First-principles data

Formula & Space group & Theory & Remark & Mixing enthalpy with respect to Pm3̄m BaZrO₃ and Pm3̄m SrZrO₃ [meV/atom] \\
\hline
BaSrZr2O6 & P4/mmm & rigid-ion Morse (force field) & - & 0.056 \\
Ba₃SrZr₄O₁₂ & Im3̄m, No. 229 & PBE0+D3(BJ) & doubtful: it includes the strain energy of another functional's geometry & 1.023 \\